silicon (Si) [P2$_{1}$/m] was studied in r2SCAN, where its lowest q = 0 optical phonon frequency ν$_{opt}$ (minus sign if imaginary) equals 89.39 1/cm.
Hg₃SSeTe [Cm] was studied in Stillinger-Weber (force field), where its lowest q = 0 optical phonon frequency ν$_{opt}$ (minus sign if imaginary) equals 50.37 1/cm.
Within PBEsol, F$_{2}$SeTeY$_{2}$ [C2/m] ((010) biaxial strain, ε$_{∥}$ = +1%, ε$_{⊥}$ = 0) is found to have a lowest q = 0 optical phonon frequency ν$_{opt}$ (minus sign if imaginary) of 35.05 1/cm.
Hg$_{3}$MgS$_{4}$ [I$\bar{4}$2m] was studied in r2SCAN, where its lowest q = 0 optical phonon frequency ν$_{opt}$ (minus sign if imaginary) equals 25.55 1/cm.
Within r2SCAN, BeBrCl$_{3}$Cu$_{2}$ [Cm] is found to have a lowest q = 0 optical phonon frequency ν$_{opt}$ (minus sign if imaginary) of 51.89 1/cm.
Au$_{2}$CuTa [P4/mmm] was studied in EAM (force field) (remark: doubtful: it relaxed to a cell whose proportions differ from the given one's by over 8%), where its lowest q = 0 optical phonon frequency ν$_{opt}$ (minus sign if imaginary) equals 75.88 1/cm.
Within r2SCAN, AlAs$_{2}$B [Pmm2] ((001) in-plane biaxial strain of -1.5%) is found to have a lowest q = 0 optical phonon frequency ν$_{opt}$ (minus sign if imaginary) of 74.50 1/cm.
AsNbPTa [Pmm2] was studied in r2SCAN, where its lowest q = 0 optical phonon frequency ν$_{opt}$ (minus sign if imaginary) equals 72.47 1/cm.